First-principles data

formula; space group; system; method; remark; result
theta-alumina; -; gallium–silicon complex (Ga_Al–Si_Al), charge 0, spin 1/2, on the Al site with 4 O at a mean 1.77 Å and the Al site with 4 O at a mean 1.77 Å, about C1 symmetry, nucleus: O with 1 Si at 1.68 Å and 2 Al at 1.90 to 1.95 Å, 1.68 Å from the atom with the most spin; r2SCAN on HSE06 geometries; "this charge is never the stable one; in a test radical the isotropic part was over 25% off the all-electron value"; "Fermi contact hyperfine coupling a_iso of ¹⁷O -90.8 MHz; uniaxial hyperfine constant b of the oxygen-17 nucleus (A∥ = a + 2b) -7.16 MHz"
m-zirconia; -; substitutional nickel on the zirconium site, charge 0, spin 1, about C1 symmetry, nucleus: O with 3 Zr at 2.05 to 2.20 Å, 4.08 Å from the atom with the most spin; DD-PBE0 on HSE06 geometries; a lower, rearranged state exists; "Fermi contact hyperfine coupling a_iso of ¹⁷O -4.45 MHz; uniaxial hyperfine constant b of the oxygen-17 nucleus (A∥ = a + 2b) -3.98 MHz; spin-up minus spin-down electron count in the atom's Voronoi cell 0.044 electrons"
monoclinic HfO2; P21/c; In on Hf's site next to interstitial Cu, charge +1, spin 1/2, about C1 symmetry, nucleus: O with 1 Cu at 1.91 Å, 2 Hf at 2.09 to 2.18 Å and 1 In at 2.24 Å, 1.91 Å from the atom with the most spin; PBEsol on HSE06 geometries; -; "Fermi contact hyperfine coupling a_iso of ¹⁷O -36.3 MHz; uniaxial hyperfine constant b of the oxygen-17 nucleus (A∥ = a + 2b) -17.5 MHz; ¹⁷O nuclear quadrupole coupling e²Qq/h -3.48 MHz; spin-up minus spin-down electron count in the atom's Voronoi cell 0.106 electrons"
α-quartz silica; P3221; hafnium–tin complex (Hf_Si–Sn_Si), charge +1, spin 1/2, about C1 symmetry, nucleus: O with 1 Si at 1.62 Å and 1 Hf at 1.92 Å, 2.56 Å from the atom with the most spin; HSE06 hybrid DFT; -; "Fermi contact hyperfine coupling a_iso of ¹⁷O -14.9 MHz; uniaxial hyperfine constant b of the oxygen-17 nucleus (A∥ = a + 2b) -7.81 MHz; ¹⁷O nuclear quadrupole coupling e²Qq/h -2.80 MHz; ηQ 0.15; spin-up minus spin-down electron count in the atom's Voronoi cell 0.042 electrons; site-projected net spin of s character (PAW sphere) 0.002 electrons"
HZO; Pc; scandium–titanium complex (Sc_Hf–Ti_Hf), polar orthorhombic phase, Hf and Zr in alternate (001) planes, charge 0, spin 1/2, about C1 symmetry, nucleus: O with 1 Sc at 2.16 Å, 1 Ti at 2.16 Å, 1 Zr at 2.28 Å and 2 O at 2.40 to 2.48 Å, with the most spin; DD-PBE0 on HSE06 geometries; a lower, rearranged state exists; "Fermi contact hyperfine coupling a_iso of ¹⁷O -45.7 MHz; uniaxial hyperfine constant b of the oxygen-17 nucleus (A∥ = a + 2b) -116 MHz; ¹⁷O nuclear quadrupole coupling e²Qq/h -12.6 MHz; spin-up minus spin-down electron count in the atom's Voronoi cell 0.769 electrons"